Simulation summary

Formula; Case; Method; Remark; Initial-state In 1s core-level shift (CLS) from the mean In binding energy in the defect-free film [eV]; In 1s binding energy shift in the initial-state approximation, relative to the same atom without the defect [eV]
amorphous oxide with a metal composition of In:Ga:Zn = 1:1:2; "In atom (bonded to 6 O; 3.53 Å from the defect) at an O vacancy holding one H (charge +1; as H on metal; the missing O was bonded to 2 Ga and 1 Zn; nearest metals Ga at 1.7 Å, Ga at 1.9 Å, Zn at 2.0 Å, In at 3.2 Å and Zn at 3.4 Å)"; r2SCAN meta-GGA; "not checked against measurements; a learned potential made the glass; without the cell's charged background, about 0.2 eV higher per unit of positive charge; with the core hole its sign may differ"; -0.27; 0.01
amorphous In-Ga-Zn oxide (In:Ga:Zn = 10:1:1); "In atom (bonded to 5 O; 2.75 Å from the defect) at interstitial H (charge +1; as a hydroxyl; nearest metals In at 2.7 Å, In at 2.7 Å, In at 2.8 Å, In at 2.8 Å and In at 2.9 Å)"; r2SCAN meta-GGA; "not checked against measurements; a learned potential made the glass; without the cell's charged background, about 0.2 eV higher per unit of positive charge; with the core hole its sign may differ"; 0.20; 0.26
amorphous oxide with a metal composition of In:Ga:Zn = 4:1:1; "In atom (bonded to 5 O; 3.70 Å from the defect) at interstitial H (charge -1; as a hydroxyl; nearest metals Ga at 2.5 Å, In at 2.6 Å, In at 2.7 Å, Ga at 2.8 Å and In at 3.1 Å)"; r2SCAN meta-GGA; "not checked against measurements; a learned potential made the glass; metals trap two of the electrons, and in HSE06 such forms are almost never as stable as charge +1; includes a lasting rearrangement of the glass; without the cell's charged background, about 0.2 eV higher per unit of positive charge; with the core hole its sign may differ"; 0.25; 0.25
non-crystalline In2O3; "In atom (bonded to 6 O; 3.94 Å from the defect) at an O vacancy holding one H (charge -1; as H on metal; the missing O was bonded to 3 In; nearest metals In at 2.1 Å, In at 2.4 Å, In at 2.5 Å, In at 3.2 Å and In at 3.6 Å)"; r2SCAN meta-GGA; "not checked against measurements; a learned potential made the glass; it may ionize in a larger cell; metals trap two of the electrons, and in HSE06 such forms are almost never as stable as charge +1; includes a lasting rearrangement of the glass; without the cell's charged background, about 0.2 eV higher per unit of positive charge; with the core hole its sign may differ"; -0.02; -0.12
amorphous oxide with a metal composition of In:Ga:Zn = 2:3:1; "In atom (bonded to 6 O; 3.75 Å from the defect) at interstitial H (charge -1; as H on metal; nearest metals In at 1.8 Å, Ga at 1.8 Å, Zn at 2.8 Å, Ga at 3.0 Å and In at 3.1 Å)"; r2SCAN meta-GGA; "not checked against measurements; a learned potential made the glass; usually not the lowest form at this charge; without the cell's charged background, about 0.2 eV higher per unit of positive charge; with the core hole its sign may differ"; -0.45; -0.11
melt-quenched amorphous InGaZnO4 (quench rate 270 K/ps); "In atom (bonded to 5 O and 1 H; to 6 O without the defect; 2.02 Å from the defect) at an O vacancy holding one H (charge -1; as H on metal; the missing O was bonded to 2 In and 1 Ga; nearest metals Zn at 1.5 Å, In at 1.9 Å, Zn at 2.1 Å, Zn at 2.6 Å and Ga at 3.0 Å)"; r2SCAN meta-GGA; "not checked against measurements; a learned potential made the glass; metals trap two of the electrons, and in HSE06 such forms are almost never as stable as charge +1; includes a lasting rearrangement of the glass; without the cell's charged background, about 0.2 eV higher per unit of positive charge; with the core hole its sign may differ"; 0.30; 0.13
amorphous oxide with a metal composition of In:Ga:Zn = 2:1:2; "In atom (bonded to 5 O; 3.20 Å from the defect) at an O vacancy holding two H (charge +2; as one H on metal and a hydroxyl; the missing O was bonded to 1 In, 1 Ga and 2 Zn; nearest metals Zn at 1.8 Å, Zn at 2.0 Å, Ga at 2.2 Å, In at 2.9 Å and Zn at 3.3 Å)"; r2SCAN meta-GGA; "not checked against measurements; a learned potential made the glass; without the cell's charged background, about 0.2 eV higher per unit of positive charge; with the core hole its sign may differ"; 0.02; 0.04
amorphous oxide with a metal composition of In:Ga:Zn = 1:4:1; "In atom (bonded to 5 O; 2.97 Å from the defect) at interstitial H (charge +1; as a hydroxyl; nearest metals Ga at 2.5 Å, Zn at 2.5 Å, In at 3.0 Å, Ga at 3.4 Å and In at 3.4 Å)"; r2SCAN meta-GGA; "not checked against measurements; a learned potential made the glass; without the cell's charged background, about 0.2 eV higher per unit of positive charge; with the core hole its sign may differ"; 0.24; 0.04